Compound; Case; Theory; Slab ε_LUMO referenced to the vacuum level (after the step, any evolved gas removed) [eV]
α-cristobalite SiO2(101) with 4.9 single silanols per nm²; "reaction Zn-O-H* + AlMe3 → Zn-O-AlMe2* + CH4 (next cycle's ligand exchange; following O-H* + ZnMe2 → O-ZnMe* + CH4 and then O-ZnMe* + H2O → O-Zn(OH)* + CH4; the grafted Zn is bonded to one O and one OH of the surface), 1.63 nm² cell"; HSE06-D3(BJ)//r²SCAN+rVV10; -1.66